Computed values

hydroxylated monoclinic HfO2(-111), with 2.3 terminal OH and 2.3 bridging OH per nm², surface O atom (bonded to H and Hf, and to Hf of the adsorbate; donating an H bond to N; 0.1 Å above the adsorbate-free surface's top heavy atom) beside intact adsorbed Hf(NEt2)4, coverage 0.57 per nm² | PBEsol ΔSCF on r2SCAN+rVV10 geometries (remark: its lab check passed, but had no case like this; at best metastable, as a reacted form is lower) | O 1s core-level binding energy (CLBE, from the surface's pre-adsorption vacuum level, aligned to one measured peak) 535.73 eV | O 1s CLS relative to the substrate component 0.38 eV